DFT results

Q: What does HSE06 + SOC give for hole transport in AsTeSe₃ (No. 11)?
A: The (PF/τ)_max (600 K) is 0.20 ×10¹⁰ W/(m K² s) and the (PF/τ)_max (900 K) is 0.29 ×10¹⁰ W/(m K² s).

Task: estimate the HSE06 + SOC result for hole transport in CuHg₂GaTe₄ (No. 121).
Answer: max. power factor/τ (Seebeck magnitude ≥ 100 μV/K, T = 300 K) 4.6 ×10¹⁰ W/(m K² s)